First-principles data

* amorphous SiO2 with 4.1 OH per nm², band of the twist of CH2 bonded to C and N (mixed with the wag of CH2 bonded to C and N; one mode per cell) at the reacting site after the step O-H* + (O)2Hf(NEtMe)2* → (O)3Hf(NEtMe)* + HNEtMe (earlier: Hf(NEtMe)4 binds at O-H and loses NEtMe as HNEtMe, then the grafted group loses NEtMe as HNEtMe to another O-H), 1.5 nm² cell: r2SCAN+rVV10 (remark: such values missed their lab check in r2SCAN+rVV10; one small patch, and a learned potential made the glass; the product may have lower forms) harm. freq. 1339 cm^-1